How well do first-principles methods describe B20 PdAl?

Lattice constant a. Calculations give 4.905 Å with DFT (PBE), 4.864 Å with DFT (r2SCAN) and 4.85 Å with DFT (PBEsol). Measurements give 4.867 Å (FeSi type (B20), high-temperature phase).